Computed values

Within r²SCAN+rVV10, La6Rh3Pd [P21/m] is found to have a shear modulus of 12 GPa and a Young's modulus of 34 GPa.
LaHBr [R-3m] was studied in r²SCAN+D4, where its shear modulus equals 12 GPa and its Young's modulus equals 31 GPa.